| compound | symmetry | theory | magnetization M [μ_B/atom] |
|---|---|---|---|
| La₄BC₄N | Pm | PBE | 0.00 |
| NaTaO3 | R3c | r2SCAN | 0.00 |